## Pt3Se4S2 [R3], 2D sheet, 2-layer slab
r2SCAN+D3(BJ)-ATM results
cleavage energy: 0.33 J/m²